Simulation summary

Within r2SCAN, Ca6La4Y2O15 (space group C2/m) is found to have a volume of 15.2 Å³ per atom.